Calculated properties

At the HSE06 ΔSCF on r2SCAN+rVV10 geometries level, a surface Hf atom (bonded to 6 O, and to F of the adsorbate; 3.1 Å below the adsorbate-free surface's top heavy atom) beside reacted XeF2 (split into Xe (with no bond to the surface) and 2 × F (on Hf)) on amorphous HfO2 with 6.7 OH per nm² (coverage 0.84 per nm²) (remark: its lab check passed, but had no case like this; one small patch, and a learned potential made the glass; other products may be lower; less sure for a transition metal in a compound) shows a core-level Hf 4f7/2 binding-energy shift (relative to the substrate's own line) of 0.20 eV.